r²SCAN run on HfCrFeAl (F-43m) finished: mean Hf Bader volume = 14.1 Å^3, mean Cr Bader volume = 15.4 Å^3, mean Fe Bader volume = 17.9 Å^3, mean Al Bader volume = 11.4 Å^3
r²SCAN run on Y2Fe5Ni3B2 (P6mm) finished: compression modulus = 152 GPa
r2SCAN shifted to the HSE06 gap with spin–orbit coupling run on Pb2CN2Br2 (No. 12) finished: long-wavelength refractive index = 2.39, high-frequency dielectric constant ε_∞ = 5.72, refractive index at a wavelength of 589 nm = 2.57, long-wavelength refractive-index anisotropy = 0.521, birefringence (λ = 589 nm) = 0.645, Abbe number = 9.2
r²SCAN run on ScAgSi2O6 (No. 15) finished: 46 component of the elastic stiffness tensor in Voigt notation = -3.2 GPa
r2SCAN+rVV10 run on U3MnK4S12 (No. 229) finished: magnetic moment = 0.25 Bohr magnetons per atom
r²SCAN run on AuPdHf (No. 107) finished: interband ε_2 at 3 eV = 15, interband ε_2 at 5 eV = 16
r²SCAN run on SnMgBa2 (No. 225), Mössbauer signal from 119Sn nuclei finished: chemical isomer shift of tin relative to SnO2 or CaSnO3 = 2.10 mm/s, Sn quadrupole splitting = 0.00 mm/s
r²SCAN run on AgPt4 (No. 71) finished: average Pt Bader charge = -0.07 e, average Ag Bader charge = 0.28 e
r²SCAN run on Sn2Ni (No. 2) finished: L* = 82, color coordinate a* = 4, b* = 3, C* value in CIELAB color space = 5
r²SCAN run on Y6CN2S3 (No. 12) finished: reflectance at 450 nm = 20 %, reflectance at 550 nm = 19 %, reflectance at 633 nm = 11 %, reflectance at 650 nm = 11 %
r2SCAN+U run on WMnO3F2 (No. 63) finished: AFM–PM transition temperature T_N = 8.2 K, MFA critical temperature T_c = 18 K, Curie–Weiss temperature = -20 K
HSE run on VNpPaO6 (No. 163) finished: computed lowest direct bandgap = 2.22 eV